wurtzite aluminum nitride, silicon-on-aluminum substitution adjacent to a gallium-on-aluminum substitution (Si_Al–Ga_Al), charge +1 | r²SCAN (remark: such values missed their lab check) | initial-state N 1s binding-energy shift from the perfect crystal (one atom 3.4 Å from the defect's centre) 0.43 eV